DFT results

[GGA-PBEsol] Hg3Cd4Se3Te4 in Cm, #8, neutral vacancy on the cadmium sublattice (site 3 of 4), 42-atom supercell, elemental reference states (remark: doubtful: it relaxed to a cell whose proportions differ from the given one's by over 8%): formation energy = 2.77 eV
[GGA-PBEsol] Ca2Cs4Cl4I3Br in Amm2, #38: volume = 38.7 Å³/atom
[LDA] Al2O3 in Pbcn, As substituting for O (site 1 of 2), 1 in 24: net spin moment of the cell = 1 μB, largest spin moment on one atom = 0.293 μB
[HSE] ZnS (zinc sulphide) in P3m1, #156, germanium dopant on a zinc site (site 2 of 8), doped with 12.5% germanium (remark: doubtful: the cells may differ in a second way, such as a distortion that only some of them made, so their differences needn't come from the stated change): mean distance from the doped site to its 4 nearest neighbours = 2.690 Å, change in volume per atom = 1.383 %
[HSE] Sc5Au4In in P4/mmm: density of states within about 0.2 eV of the Fermi level = 0.464 states/eV per atom
[r²SCAN] La8Ge5Sn in I-4, #82: lattice constant a = 9.478 Å, lattice constant c = 9.466 Å
[r2SCAN+rVV10] GaRhV6 in Pm-3, #200, gold dopant on a rhodium site, 1 out of 4: substitution energy = 1.13 eV
[r²SCAN] TaWMo14 in P4/mmm, neutral Ta-on-Mo antisite (site 2 of 5), 32-atom cell: mean outward shift of the defect site's first shell of neighbours = 0.023 Å, largest shift of a host atom = 0.023 Å
[GGA-PBEsol] monoclinic AlNbO4 in C2/m, Ni substituting for Al, 1 in 6: net spin moment of the cell = 1 μB, largest spin moment on one atom = 0.744 μB
[LDA] Si3Ge2Sn in I-4m2, (100) surface, 8.0 Å film, hydrogen-capped: electron affinity = 3.74 eV
[rVV10] hexagonal GeSb4Te7 in P-3m1: computed gap between filled and empty levels = 0.142 eV
[r2SCAN+rVV10] K3Ag3Sb2 in R-3m, neutral Ag vacancy, 32-atom cell: net spin moment of the cell = 1 μB, largest spin moment on one atom = 0.187 μB
[HSE] Ti5HfN4O6 in Cm, #8, vanadium dopant on a titanium site (site 2 of 5), 1 out of 15: lattice constant a = 9.921 Å, lattice constant b = 3.853 Å, lattice constant c = 9.846 Å, mean distance from the doped site to its 6 nearest neighbours = 2.004 Å, change in volume per atom = -0.039 %
[HSE] Ta2Cr2O11 in R-3m, H substituting for O (site 3 of 3), 1 in 22: computed gap between filled and empty levels = 1.997 eV, net spin moment of the cell = 1 μB
[r²SCAN] PdPt8 in I4/mmm, #139, (110) surface, thickness t = 5.9 Å: density of states within about 0.2 eV of the Fermi level = 1.745 states/eV per atom
[GGA-PBEsol] Bi6O8ICl in I4/mmm, #139: volume = 18.1 Å³/atom